DFT results

YGeH [Cmcm, No. 63]; r²SCAN; resistivity ρ at 300 K 29 uOhm cm